rev-vdW-DF2 gives the reaction Ru(C2H5)Cp(CO)2* → Ru(CH3CH)Cp(CO)2* + H* on Ru(10-11) (remark: this method puts whole depositions too far uphill) a reaction energy at infinite separation of the adsorbed species of -1.33 eV.